HfO2(-111) (monoclinic, hydroxylated, 2.3 terminal OH nm⁻² + 2.3 bridging OH nm⁻²), N atom (in C12H29N3Ta; bonded to C and Ta, and to Hf of the surface) of the adsorbed product of the step O-H* + Ta(NtBu)(NEt2)3 → O-Ta(NtBu)(NEt2)2* + HNEt2, coverage 0.76 × 10¹⁴ cm⁻² by PBEsol ΔSCF on r2SCAN+rVV10 geometries (remark: its lab check passed, but had no case like this; the product may have lower forms) → N 1s core ionization energy (relative to the vacuum level of the surface with no adsorbate, calibrated using one experimental peak) 401.65 eV